First-principles data

hexagonal La2O3 [P-3m1], N on O's site next to Si on La's site, charge -1, spin 1/2, on the O site with 4 La at a mean 2.39 Å, about C1 symmetry, nucleus: La with 7 O at 2.33 to 2.85 Å, 3.76 Å from the atom with the most spin
functional: HSE06
remark: this charge is never the stable one; the cell is far too small for this state
site spin magnetisation (Voronoi-cell integration): 0.118 electrons
s-orbital spin population in the atom's PAW sphere: 0.002 electrons
p-projected spin magnetization within the atom's PAW sphere: 0.004 electrons
d-projected spin magnetization within the atom's PAW sphere: 0.050 electrons
N_f↑ − N_f↓ in the atom's PAW sphere: 0.008 electrons

otherwise H-covered Si(110), band of the antisymmetric Ga-Cl stretch of Cl bonded to Ga (one mode per cell) at the reacting site after the step GaCl3(g) → GaCl2* + Cl* (at two bonded surface atoms (bare Si and bare Si)), 1.3 nm² cell
functional: r2SCAN+rVV10
remark: not checked against measurements; the product may have lower forms
infrared intensity I_⊥ (per cell, field perpendicular to the surface plane): 1.3 km/mol

amorphous HfO₂ surface at a coverage of 6.7 OH per nm², surface Hf atom (bonded to 6 O, and to I of the adsorbate; 3.2 Å below the adsorbate-free surface's top heavy atom) beside reacted SiI4 (split into I3Si (on O) and I (on Hf)), adsorbed at a surface density of 0.84 × 10¹⁴ per cm²
functional: HSE06 ΔSCF on r2SCAN+rVV10 geometries
remark: its lab check passed, but had no case like this; one small patch, and a learned potential made the glass; its calibration, in a metal, may not carry over; other products may be lower; less sure for a transition metal in a compound
Hf 4f7/2 core-level binding energy (CLBE, from the surface's pre-adsorption vacuum level, aligned to one measured peak): 20.83 eV

SiO2 on Si(001) (model 3), added Cl atom (bonded to 1 Si at 2.03 Å; 5.5 Å into the amorphous SiO2 from the interface) at an O dangling bond (backed by one Si) with Cl in place of the O (charge 0; 5.5 Å into the amorphous SiO2 from the interface) in a stack
functional: r2SCAN ΔSCF on HSE06 geometries
remark: atoms' shifts narrowly missed their lab check; one small model of the interface
Cl 2p3/2 BE (vs. Si VBM, calibrated to one measured peak): 199.82 eV